First-principles data

mBEEF gives a Cu-for-Mg substitution (Cu_Mg) in chalcopyrite MgGeP₂ (1/10 substitution) (remark: doubtful: a missing or small moment may come from starting with too little spin, or none) a theoretical maximum gap around the Fermi energy of 1.652 eV and a theoretical occupied-unoccupied gap of 0.000 eV. When undoped MgGeP2 (sphalerite, F-43m) is measured, the band gap is 2.0 eV.